Computed values

We ran DFT (r2SCAN) on H_{i} in molybdenite (molybdenum disulfide) [P63/mmc] (2H structure, lattice parameters fixed at measured values, net charge -1) and found that its net Bader charge of one sulfur atom located 1.4 Å from the centre of the defect is -0.43 e, its q_Bader(S) averaged over 2 atoms 2.4 Å from the defect center is -0.63 e, its q_Bader(S) averaged over 2 atoms 2.6 Å from the defect center is -0.63 e, its q_Bader(Mo) averaged over 2 atoms 3.0 Å from the defect center is 1.21 e, its net Bader charge of one sulfur atom located 3.1 Å from the centre of the defect is -0.63 e and its net Bader charge of one molybdenum atom located 3.5 Å from the centre of the defect is 1.23 e.
When an S atom (bonded to O and Si of the surface) of reacted atomic S (turned into HOS (with OH from the slab, on Si)) on hydroxylated α-cristobalite SiO2(101) (single silanols, 4.9 OH/nm²) (surface concentration Γ = 0.61 nm⁻²) is calculated with r²SCAN on r²SCAN+rVV10 geometries (remark: other products may be lower), the ground-state QTAIM charge of S is -0.17 e, the QTAIM charge of S in the presence of the core hole, including the hole's charge is 0.16 e and the Bader electron gain ΔN of the adsorbate in response to core ionization (overestimates the transferred charge) is 0.68.
When an S atom (bonded to C, and to Si of the surface) of intact adsorbed COS on uncovered (111) face of CoSi2 with a terminal silicon–cobalt–silicon trilayer (surface concentration Γ = 0.91 nm⁻²) is calculated with r²SCAN on r²SCAN+rVV10 geometries (remark: at best metastable, as a reacted form is lower), the ground-state QTAIM charge of S is -0.34 e, the QTAIM charge of S in the presence of the core hole, including the hole's charge is -0.33 e and the Bader electron gain ΔN of the adsorbate in response to core ionization (overestimates the transferred charge) is 0.72.
We ran r²SCAN on r²SCAN+rVV10 geometries on an S atom (in F3S; bonded to 3 F, and to Rh of the surface) of reacted SF6 (split into F3S (on Rh) and 3 × F (on Rh)) on clean Rh(111) surface (surface concentration Γ = 1.01 nm⁻²) (remark: other products may be lower) and found that its ground-state QTAIM charge of S is 2.47 e, its QTAIM charge of S in the presence of the core hole, including the hole's charge is 1.84 e and its Bader electron gain ΔN of the adsorbate in response to core ionization (overestimates the transferred charge) is 0.91.
When an S atom (bonded to 2 H, and to Ti of the surface) of intact adsorbed H2S on bare TiN(100) surface (surface concentration Γ = 0.86 nm⁻²) is calculated with r²SCAN on r²SCAN+rVV10 geometries, the ground-state QTAIM charge of S is -0.02 e, the QTAIM charge of S in the presence of the core hole, including the hole's charge is -0.22 e and the Bader electron gain ΔN of the adsorbate in response to core ionization (overestimates the transferred charge) is 0.91.
When an S atom (in F3S; bonded to 3 F, and to Ni of the surface) of reacted SF6 (split into F3S (on Ni) and 3 × F (on Al)) on bare NiAl(110) surface (surface concentration Γ = 1.08 nm⁻²) is calculated with r²SCAN on r²SCAN+rVV10 geometries (remark: other products may be lower), the ground-state QTAIM charge of S is 2.06 e, the QTAIM charge of S in the presence of the core hole, including the hole's charge is 1.31 e and the Bader electron gain ΔN of the adsorbate in response to core ionization (overestimates the transferred charge) is 1.18.
When the S_{Ge}–V_{Ge} center in germanium-I (at the measured lattice, charge -2, atom: S with 3 Ge at 2.41 to 2.42 Å, part of the defect) is calculated with DFT (r2SCAN), the S Bader charge q (ground state) is -0.75 e.
When an S atom (in C2H5S; bonded to C, and to 3 Y of the surface) of the adsorbed product of the step OH* + EtSH → SEt* + H2O on hydroxylated (111) surface of bixbyite-type Y2O3 with a bridging OH coverage of 3.1 nm⁻² (surface concentration Γ = 0.52 nm⁻²) is calculated with r²SCAN on r²SCAN+rVV10 geometries (remark: the product may have lower forms), the ground-state QTAIM charge of S is -0.79 e, the QTAIM charge of S in the presence of the core hole, including the hole's charge is -0.42 e and the Bader electron gain ΔN of the adsorbate in response to core ionization (overestimates the transferred charge) is 0.23.
We ran r²SCAN on r²SCAN+rVV10 geometries on an S atom (in SH; bonded to H, and to 3 Ru of the surface) of the adsorbed product of the step H2S → SH* + H* (H2S dissociates at a bond to H) on Ru(0001)-(2×2) with 0.25 ML of O in hcp sites (surface concentration Γ = 0.99 nm⁻²) (remark: the product may have lower forms) and found that its ground-state QTAIM charge of S is -0.27 e, its QTAIM charge of S in the presence of the core hole, including the hole's charge is -0.31 e and its Bader electron gain ΔN of the adsorbate in response to core ionization (overestimates the transferred charge) is 0.82.
We ran DFT (r2SCAN) on migration of the S interstitial in TiAl (titanium aluminide) [P4/mmm] (highest saddle point for 3D diffusion, S coordinated by 3 Al and 3 Ti, host Al displaced from lattice sites) (remark: run without spin, though r2SCAN would give the crystal moments) and found that its S Bader charge is -1.96 e and its QTAIM atomic basin volume of S is 20.2 Å³.
When an S atom (in CH4O2S, which has no bond to the surface; bonded to 2 O and C) of reacted MeSO3H (split into CH4O2S (with no bond to the surface) and O (on Si)) on Si(100)-(2×1) slab with one OH at the same end of every dimer in a row and one H at the opposite end (surface concentration Γ = 0.85 nm⁻²) is calculated with r²SCAN on r²SCAN+rVV10 geometries (remark: other products may be lower), the ground-state QTAIM charge of S is 1.86 e, the QTAIM charge of S in the presence of the core hole, including the hole's charge is 1.39 e and the Bader electron gain ΔN of the adsorbate in response to core ionization (overestimates the transferred charge) is 0.13.
We ran r²SCAN (VASP) on S on C's site at the double Shockley stacking fault (6,2) on (0001) in SiC [P63mc] (4H polytype, Zhdanov numbers counted towards the Si face, charge 0) (remark: the charge may not stay on the guest) and found that its Bader charge of S at the site nearest the fault plane is -1.6 e, its closest sulfur–silicon contact at the position nearest the plane of the fault is 2.185 Å, its distance of the S atom from its nominal position when occupying the site nearest the fault plane is 0.00 Å, its sulfur Bader net charge away from the fault (bulk-like site) is -1.6 e, its shortest S–Si bond length far from the fault is 2.162 Å and its S off-site displacement (far from the fault plane) is 0.07 Å.
We ran DFT (r2SCAN) on C_{S} in tungstenite (tungsten disulfide) [P63/mmc] (2H polytype, at the measured lattice, charge -2, atom: S with 3 W at 2.42 to 2.43 Å and 1 C at 2.80 Å, 2.8 Å from the defect) and found that its S Bader charge q (ground state) is -0.70 e and its defect-induced change in the Bader charge on sulfur is -0.01 e.
We ran r²SCAN on r²SCAN+rVV10 geometries on an S atom (bonded to O of the surface; accepting 2 H bonds from O) of adsorbed atomic S on non-crystalline Al2O3 carrying 7.2 OH per nm² of surface (surface concentration Γ = 0.90 nm⁻²) (remark: one small patch, and a learned potential made the glass; the surface is metastable, as it has a lower form; at best metastable, as a reacted form is lower) and found that its ground-state QTAIM charge of S is -0.18 e.
We ran DFT (r2SCAN) on S trapped at a vacancy of Si in TiSi2 [Fddd] (S next to 5 Ti and 7 Si) and found that its S Bader charge is -1.15 e and its QTAIM atomic basin volume of S is 17.4 Å³.
When an S atom (bonded to H and C, and to Hf of the surface; accepting an H bond from N) of intact adsorbed EtSH on aminated monoclinic HfO2(001), with 3.8 bridging NH2 and 3.8 bridging OH per nm² (coverage 0.95 per nm²) is calculated with r²SCAN on r²SCAN+rVV10 geometries (remark: the surface is metastable, as it has a lower form), the ground-state QTAIM charge of S is -0.03 e, the QTAIM charge of S in the presence of the core hole, including the hole's charge is -0.05 e and the Bader electron gain ΔN of the adsorbate in response to core ionization (overestimates the transferred charge) is 0.16.
We ran r²SCAN on r²SCAN+rVV10 geometries on an S atom (bonded to 2 O, and to O of the surface) of intact adsorbed SO2 on p(2×2)-O/Ir(111) (0.25 ML, fcc hollow) (surface concentration Γ = 0.98 nm⁻²) (remark: a bond of the surface opens) and found that its ground-state QTAIM charge of S is 2.56 e, its QTAIM charge of S in the presence of the core hole, including the hole's charge is 1.90 e and its Bader electron gain ΔN of the adsorbate in response to core ionization (overestimates the transferred charge) is 0.97.
We ran DFT (r2SCAN) on S on N's site at the extrinsic stacking fault on (0001) in GaN [P63mc] (charge +1) and found that its Bader charge of S at the site nearest the fault plane is -1.04 e, its nearest-neighbour distance of S at the site closest to the fault plane is 2.249 Å, its sulfur Bader net charge away from the fault (bulk-like site) is -1.06 e and its S nearest-neighbour distance far from the fault plane is 2.252 Å.
We ran DFT (r2SCAN) on S bound to the Al vacancy in RuAl (ruthenium aluminide) [Pm-3m] (S coordination: 8 Ru + 6 Al) and found that its S Bader charge is -0.57 e and its QTAIM atomic basin volume of S is 12.7 Å³.
We ran r²SCAN on r²SCAN+rVV10 geometries on an S atom (bonded to 3 Co of the surface) of reacted H2S (split into S (on Co) and 2 × H (on Co)) on clean Co(0001) surface (surface concentration Γ = 1.19 nm⁻²) (remark: other products may be lower) and found that its ground-state QTAIM charge of S is -0.59 e, its QTAIM charge of S in the presence of the core hole, including the hole's charge is -0.52 e, its local spin magnetic moment on S in the ground state is 0.11 μ_B, its site-resolved S spin moment after core-hole creation is 0.09 μ_B and its Bader electron gain ΔN of the adsorbate in response to core ionization (overestimates the transferred charge) is 0.93.
We ran DFT (r2SCAN) on S bound to the Al vacancy in CuAl2 (copper dialuminide) [I4/mcm] (S coordination: 4 Al + 2 Cu) and found that its S Bader charge is -1.58 e and its QTAIM atomic basin volume of S is 22.6 Å³.